First-principles data

tetragonal HfScCu [I4mm, no. 107], at the lattice parameters of HfTiCu
functional: WC
DOS near EF (about ±0.2 eV): 1.250 states/eV per atom
average Fermi velocity: 2.261 10⁵ m/s

orthorhombic ruthenium diboride, +2.25% [001]/[100] shear strain
functional: PBEsol
DOS near EF (about ±0.2 eV): 0.211 states/eV per atom
energy relative to the unstrained structure: 1.369 meV atom⁻¹
τ_shear: 2.232 GPa